Computed values

Cs2SnI6 (Fm-3m), -3% biaxial strain in the (001) plane
functional: WC
energy relative to the unstrained cell: 5.959 meV/atom
mean in-plane stress, positive in tension: -0.924 GPa

GaInO3 (#148), sheared by +1.12% between the [1-100] and [11-20] axes
functional: PET-OMAD-S (machine-learned potential)
energy relative to the unstrained cell: 0.362 meV/atom
shear stress: 0.920 GPa